First-principles data

According to OFR2, ordered PtGe0.5Sn0.5 (Fdd2) (remark: doubtful: it includes the strain energy of another functional's geometry) has a total-energy difference E − E(ordered Pmmn) of 10.99 meV atom⁻¹.
According to r²SCAN+D3(BJ), TeSeO4 (C2) (remark: doubtful: it includes the strain energy of another functional's geometry) has a total-energy difference E − E(ordered Pmmn) of -7.621 meV atom⁻¹.